Computed values

## hydroxylated α-cristobalite SiO$_{2}$(101) (single silanols, 4.9 OH/nm²), band of the bend of CH bonded to two C (mixed with the skeletal bend at C bonded to two C and Si; the 7th highest in wavenumber of 8 such; one mode per cell) at the reacting site after the step O-H* + SiPh(OMe)3 → O-SiPh(OMe)2* + MeOH, 1.6 nm² surface cell
GGA-PBEsol results
remark: not checked against measurements; another conformer than in r2SCAN+rVV10; the product may have lower forms
infrared intensity per cell for polarization perpendicular to the surface: 0.3 km/mol